Calculated properties

hexagonal BaYZn3GaO7 (P63mc) / r²SCAN+rVV10 / density ρ: 5.66 g cm⁻³ / energy relative to competing phases: -15 meV/atom / atomization energy per atom: 5.11 eV per atom
tetragonal NaLi2PtH3 (P4/mmm) / DFT (PBEsol) / density ρ: 5.15 g cm⁻³ / DOS at the Fermi level: 0.08 per eV per atom
Ca3Rh2Ge3 (Cmcm) / DFT (PBEsol) / density ρ: 5.58 g cm⁻³ / DOS at the Fermi level: 0.47 per eV per atom
monoclinic BaSn2S3 (Cm) / r²SCAN+rVV10 / density ρ: 4.79 g cm⁻³ / energy relative to competing phases: 49 meV/atom / atomization energy per atom: 4.22 eV per atom; vs lab value: BaSn2S3 (monoclinic): density 4.88 g/cm³ (calculated from X-ray cell)